First-principles data

Calculations on intragranular diffusion of Si in bulk Cu with r2SCAN (remark: this method missed its lab check) yield an Arrhenius activation energy for diffusion, including any point-defect formation term of 1.82 eV. With RPBE, we obtain for Ar interface diffusion at the Rh(111) ∥ α-Al2O3(0001) CSL interface (Al-terminated) (3:1 coincidence cell, rotation angle 30°, Al2O3 strained by -2.2% and -2.2%) (remark: the same calculation in r2SCAN missed its lab check; an idealized interface; the cell's two interfaces act on each other across the thin layer) a diffusion activation energy along [-101], including any defect formation of 2.07 eV, a diffusion activation energy along [1-21], including any defect formation of 2.07 eV, a minimum activation energy over directions, referenced to bulk diffusion of -0.47 eV and a difference between grain-boundary and bulk activation energies plus segregation energy (lowest-barrier direction) of -3.18 eV. Calculations on O diffusion along the coincidence interface of Ru(0001) with β-Si3N4(0001) (25:3 coincidence cell, rotation angle 30°, Si3N4 strained by 2.6% and 2.6%) with PBEsol (remark: the same calculation in r2SCAN missed its lab check; an idealized interface) yield a diffusion activation energy along [2-1-10], including any defect formation of 1.62 eV, a diffusion activation energy along [01-10], including any defect formation of 1.62 eV, a minimum activation energy over directions, referenced to bulk diffusion of 0.58 eV and a difference between grain-boundary and bulk activation energies plus segregation energy (lowest-barrier direction) of -2.58 eV. Calculations on Mg diffusion along the (10-11)[1-210] symmetric tilt grain boundary in hcp Ru with RPBE (remark: the same calculation in r2SCAN missed its lab check) yield a diffusion activation energy along [1-210], including any defect formation of 3.33 eV, a diffusion activation energy along [10-1-2], including any defect formation of 3.97 eV, a minimum activation energy over directions, referenced to bulk diffusion of -1.21 eV and a difference between grain-boundary and bulk activation energies plus segregation energy (lowest-barrier direction) of -1.51 eV. Calculations on in-plane C diffusion in the Σ5 (210)/[001] symmetric tilt GB of BCC W with RPBE (remark: the same calculation in r2SCAN missed its lab check) yield a diffusion activation energy along [1-20], including any defect formation of 1.87 eV. Calculations on O diffusion along the coincidence interface of Cu(111) with Ta-terminated trigonal Ta2N(0001) (13:9 coincidence cell, rotation angle 13.9°, Ta2N strained by -1.2% and -1.2%) with PBEsol (remark: the same calculation in r2SCAN missed its lab check; an idealized interface) yield a diffusion activation energy along [-101], including any defect formation of 1.38 eV, a diffusion activation energy along [1-21], including any defect formation of 1.38 eV, a minimum activation energy over directions, referenced to bulk diffusion of 0.81 eV and a difference between grain-boundary and bulk activation energies plus segregation energy (lowest-barrier direction) of -1.70 eV. With PBEsol, we obtain for Cl diffusion along the coincidence interface of Cu(111) with Ta-terminated rock-salt TaN(111) (matched at 13:9 surface cells, rotated by 13.9°, TaN strained by -2.3% and -2.3%) (remark: the same calculation in r2SCAN missed its lab check; an idealized interface) a diffusion activation energy along [-101], including any defect formation of 2.06 eV, a diffusion activation energy along [1-21], including any defect formation of 2.06 eV, a minimum activation energy over directions, referenced to bulk diffusion of 0.46 eV and a difference between grain-boundary and bulk activation energies plus segregation energy (lowest-barrier direction) of -0.52 eV. With PBEsol, we obtain for diffusive transport of aluminum along the Σ3[1-10](111) symmetric tilt GB in rhodium (fcc) (remark: the same calculation in r2SCAN missed its lab check) a diffusion activation energy along [1-10], including any defect formation of 3.61 eV, a diffusion activation energy along [11-2], including any defect formation of 3.61 eV, a minimum activation energy over directions, referenced to bulk diffusion of -0.20 eV and a difference between grain-boundary and bulk activation energies plus segregation energy (lowest-barrier direction) of -0.27 eV. With PBEsol, we obtain for Bi interface diffusion at the Rh(111) ∥ α-quartz SiO2(0001) CSL interface (O-terminated) (13:4 coincidence cell, rotation angle 13.9°, SiO2 strained by -1.5% and -1.5%) (remark: the same calculation in r2SCAN missed its lab check; an idealized interface) a diffusion activation energy along [-101], including any defect formation of 2.84 eV and a diffusion activation energy along [1-21], including any defect formation of 2.84 eV. Calculations on nitrogen diffusion in bulk face-centered cubic silver with RPBE (remark: the same calculation in r2SCAN missed its lab check) yield an Arrhenius activation energy for diffusion, including any point-defect formation term of 0.50 eV. With DD-PBE0, we obtain for Si self-diffusion along the Σ3 (111)[1-10] symmetric tilt grain boundary in diamond-cubic Si (charge state q = 0) (remark: not checked against measurements; a filled level lies in the conduction band, so the defect's own charge may not be the cell's; its electronic state is unsure) a diffusion activation energy along [1-10], including any defect formation of 3.81 eV and a diffusion activation energy along [11-2], including any defect formation of 3.81 eV. With r2SCAN, we obtain for Pt diffusion in bulk Ir (remark: this method missed its lab check) an Arrhenius activation energy for diffusion, including any point-defect formation term of 4.16 eV. With PBEsol, we obtain for Mn interface diffusion at the Cu(111) ∥ α-Al2O3(0001) CSL interface (O-terminated) (13:4 coincidence cell, rotation angle 13.9°, Al2O3 strained by -4.2% and -4.2%) (remark: the same calculation in r2SCAN missed its lab check; an idealized interface; metastable, as the host can rebuild around the defect) a diffusion activation energy along [-101], including any defect formation of 1.18 eV, a diffusion activation energy along [1-21], including any defect formation of 1.18 eV, a minimum activation energy over directions, referenced to bulk diffusion of -0.85 eV and a difference between grain-boundary and bulk activation energies plus segregation energy (lowest-barrier direction) of -3.18 eV. Calculations on W self-diffusion along the coincidence interface of W(110) with Al-terminated α-Al2O3(0001) (11:4 coincidence cell, rotation angle 7.1°, Al2O3 strained by 3% and -3.4%) with r2SCAN (remark: this method missed its lab check; an idealized interface; metastable, as the host can rebuild around the defect; the cell's two interfaces act on each other across the thin layer) yield a diffusion activation energy along [-111], including any defect formation of 2.71 eV, a diffusion activation energy along [1-12], including any defect formation of 2.71 eV and a minimum activation energy over directions, referenced to bulk diffusion of -2.77 eV. With r2SCAN, we obtain for in-plane Ta diffusion in the Σ5 (210)/[001] symmetric tilt GB of BCC Mo (remark: this method missed its lab check; may depend on the cell's width) a diffusion activation energy along [001], including any defect formation of 2.69 eV, a diffusion activation energy along [1-20], including any defect formation of 3.78 eV, a minimum activation energy over directions, referenced to bulk diffusion of -1.80 eV and a difference between grain-boundary and bulk activation energies plus segregation energy (lowest-barrier direction) of -1.92 eV.